According to r2SCAN+rVV10, SiMe3(NMe2) adsorbed on bare zinc-blende ZnS(110) (coverage 0.82 per nm², intact) has a deformation energy of the surface of 0.47 eV, a deformation energy of the adsorbate of 0.22 eV, an interaction energy of the strained adsorbate and surface in the distortion/interaction analysis of -1.80 eV and a nonlocal dispersion contribution to the adsorption energy of -0.46 eV.
According to r2SCAN+rVV10, W(CO)6 adsorbed on GaN(0001) with NH2 on 3/4 of the top Ga atoms and NH3 on the remaining 1/4 (undissociated, 0.95 molecules/nm²) (remark: the slab has an unscreened polarization field) has a deformation energy of the surface of 0.01 eV, a deformation energy of the adsorbate of 0.01 eV, an interaction energy of the strained adsorbate and surface in the distortion/interaction analysis of -0.50 eV and a nonlocal dispersion contribution to the adsorption energy of -0.34 eV.